inward migration of atomic silicon at the (110) surface of niobium, 1.6 Si atoms/nm², from its most stable site on the surface to that 2.15 to 4.3 Å deep
functional: RPBE + harmonic transition-state theory on rescaled rev-vdW-DF2 geometries and vibrations
remark: not checked against measurements; a lower route may have been missed; the saddle leads to a state with a displaced host atom
log₁₀[k(200 °C)/s⁻¹]: -23.4
log₁₀[k(300 °C)/s⁻¹]: -17.1
log₁₀[k(400 °C)/s⁻¹]: -12.8

vitreous GeSe, reaction Ge-Ge + H2O → Ge-OH + H-Ge of one molecule with one Ge-Ge bond, at one 2.47 Å bond picked as typical, with the attacked Ge bonded to 2 Se and 2 Ge, and the leaving Ge to 2 Se and 2 Ge at angles of 91°, 102° and 151° to the bond
functional: transition-state theory on r2SCAN+rVV10
remark: not checked against measurements; a learned potential made the glass; may be several orders of magnitude too high; no tunnelling or back reaction
log10(k/s⁻¹) at 25 °C, with the molecule already next to the bond: -26.5
lg r at 25 °C (reaction frequency r per bond in s⁻¹, gas uptake equilibrated at 1 bar): -26.5

amorphous Si4O5N2, reaction Si-O + HBr → Si-Br + H-O of one molecule with one Si-O bond, at one 1.61 Å bond picked as typical, with the attacked Si bonded to 3 O and 1 N, and the leaving O to 2 Si at an angle of 149° to the bond
functional: transition-state theory on r2SCAN+rVV10
remark: not checked against measurements; a learned potential made the glass; may be several orders of magnitude too high; the attacked bond doesn't fully break; no tunnelling or back reaction
log10(k/s⁻¹) at 25 °C, with the molecule already next to the bond: 0.4
lg r at 25 °C (reaction frequency r per bond in s⁻¹, gas uptake equilibrated at 1 bar): -33.9

a-SiCN:H with 21 at.% H (modeled as Si46N32C26H28), reaction Si-H + HCl → Si-Cl + H2 of one molecule with one Si-H bond, at one 1.49 Å bond picked for a low transition state, with the attacked Si bonded to 1 H and 3 C, and the leaving H to 1 Si
functional: transition-state theory on r2SCAN+rVV10
remark: not checked against measurements; the glass is a bond-switching model; this glass's gap and easiest reactions may be those of defects; may be several orders of magnitude too high; no tunnelling or back reaction
log10(k/s⁻¹) at 25 °C, with the molecule already next to the bond: -3.8
lg r at 25 °C (reaction frequency r per bond in s⁻¹, gas uptake equilibrated at 1 bar): -7.1

diffusion of F toward the bulk at the Co/Si-terminated CoSi2(110) surface, the most weakly bound atom of an adsorbed layer of 4.9 F atoms/nm² (4 per cell), with the others left on the surface, from its most stable site up to 2.15 Å deep to that 2.15 to 4.3 Å deep
functional: BEEF-vdW + harmonic transition-state theory on rescaled rev-vdW-DF2 geometries and vibrations
remark: not checked against measurements; metastable, as a structure with a displaced host atom lies over 1 eV lower
log₁₀[k(200 °C)/s⁻¹]: 8.0
log₁₀[k(300 °C)/s⁻¹]: 8.9
log₁₀[k(400 °C)/s⁻¹]: 9.6

outward H diffusion at the (111) facet of ferromagnetic Ni, the most weakly bound atom of an adsorbed layer of 14.7 H atoms/nm² (7 per cell), with the others left on the surface, from its most stable site up to 2.15 Å deep to that on the surface, no tunneling
functional: RPBE + harmonic transition-state theory on rescaled rev-vdW-DF2 geometries and vibrations
remark: not checked against measurements; the saddle leads to a state with another adatom moved
log₁₀[k(200 °C)/s⁻¹]: 10.6
log₁₀[k(300 °C)/s⁻¹]: 11.0
log₁₀[k(400 °C)/s⁻¹]: 11.3

inward diffusion of S at the stepped Ru(10-15) surface, 1.0 S atoms/nm², from its most stable site on the surface to that up to 2.15 Å deep
functional: rev-vdW-DF2 + harmonic transition-state theory
remark: not checked against measurements; the saddle leads to a state with a displaced host atom
log₁₀[k(200 °C)/s⁻¹]: -38.6
log₁₀[k(300 °C)/s⁻¹]: -29.8
log₁₀[k(400 °C)/s⁻¹]: -23.5

inward C transport at the spin-polarized, ferromagnetic Co(0001) surface, 2.1 C atoms/nm², from its most stable site on the surface to that up to 2.15 Å deep
functional: r2SCAN+rVV10 + harmonic transition-state theory on rescaled rev-vdW-DF2 geometries and vibrations
remark: the same calculation in rev-vdW-DF2 missed its lab check
log₁₀[k(200 °C)/s⁻¹]: -1.2
log₁₀[k(300 °C)/s⁻¹]: 1.2
log₁₀[k(400 °C)/s⁻¹]: 3.0